DFT results

Formula	Symmetry	Functional	Formation enthalpy [eV per atom]
hexagonal Ta-Fe-Co compound Ta2Fe3Co	P6_3/mmc, No. 194	r2SCAN	-0.09
orthorhombic rubidium potassium plutonium oxide RbKPuO4	Cmcm, No. 63	r2SCAN+U	-2.45
YNiCuSi2	I-4m2	r2SCAN	-0.75
CoSc2IrO8	Cmmm	r2SCAN+U	-2.08
tetragonal Ta-Nb-Mo compound TaNb14Mo	P4/mmm, No. 123	r2SCAN	-0.01
Cs2BaTa6O3Br15	P-31c	r2SCAN+rVV10	-1.68
La12Si5Bi	Immm	r2SCAN	-0.63
cubic ordered Zn2Ga0.5Al0.5	F-43m, No. 216	r2SCAN	0.14
orthorhombic potassium cerium palladium sulfide K2CePd3S6	Fmmm, No. 69	r2SCAN+rVV10	-1.16
tetragonal Zr-Pd-Al compound Zr4PdAl	I422, No. 97	r2SCAN	-0.41
monoclinic Pb3MgNb2O9 (lead magnesium niobate)	Cm, No. 8	r2SCAN	-2.31
triclinic C13H11N3OS	P-1, No. 2	r2SCAN+rVV10	-0.03